First-principles data

HfSi2 on GaSb(001) by r²SCAN => γ$_{int}$ 0.744 J m⁻²
Si(111) with a Pt$_{2}$Ge overlayer by r²SCAN => γ$_{int}$ -1.56 J m⁻²